Calculated properties

Li₂Sr₆Cr₂ON₈ [P1̄] | r2SCAN meta-GGA | second-order elastic constant C45 -0.7 GPa | second-order elastic constant C46 -0.8 GPa | second-order elastic constant C56 1.8 GPa
ZrAu₂Al₂ [P4/nmm] | r2SCAN meta-GGA | reflectance trough wavelength 460 nm | dip reflectivity R_dip 46 %
Li4Y3BiS8 [R-3m] | HSE06 hybrid DFT | calculated band gap 2.82 eV
RhPt₄ [R3̄m] | r2SCAN meta-GGA | Rh 4d orbital occupancy per atom 8.1 | occupied Rh 4d band centre relative to EF -2.84 eV | Pt 5d orbital occupancy per atom 8.9 | occupied Pt 5d band centre relative to EF -3.49 eV
YIrB [P6̄m2] | r2SCAN meta-GGA | dNN(Ir–B) 2.11 angstrom | dNN(Y–B) 3.02 angstrom
LaMoRuP₂ [I4̄m2] | r2SCAN meta-GGA | density of states at the Fermi energy 0.65 per eV per atom
SrMgCu₂Zn₂ [P3̄m1] | r2SCAN meta-GGA | average partial charge on strontium by Bader partitioning 1.38 e | average partial charge on magnesium by Bader partitioning 1.56 e | average partial charge on copper by Bader partitioning -0.87 e | average partial charge on zinc by Bader partitioning -0.59 e
Ca2Pd2Sn [C2/c] | r2SCAN meta-GGA (remark: metallic, and in good metals electrons carry most of the heat) | Wiedemann–Franz estimate of κe at room temperature 17 W/(m·K) | Pugh's ductility index (B/G) 2.68 | P-wave velocity VP 4.05 km s⁻¹ | transverse sound velocity 2.02 km s⁻¹ | average acoustic velocity 2.27 km s⁻¹ | Debye characteristic temperature 238 K | κ_min 0.56 W/(m·K)
Fe2Al [I4/mmm] | r2SCAN meta-GGA | reflectance trough wavelength 560 nm | dip reflectivity R_dip 49 %
CuO [I4/m] | r2SCAN shifted to the HSE06 gap | real part of the refractive index at 589 nm with the electric field perpendicular to c 2.45 | RI at 589 nm (along c) 3.29; vs lab value: CuO (C2/c): refractive index 2.63 (at 589 nm, 298 K); CuO (tenorite, C2/c): refractive index 2.63 (at 589 nm, single value given for biaxial crystal)
CsKSiF6 [P312] | HSE06 hybrid DFT | calculated band gap 8.43 eV
(NH₄)₂Co(SO₄)₂·6H₂O [P2₁/c] | r2SCAN+U+rVV10 | total magnetic moment per atom 0.08 Bohr magnetons per atom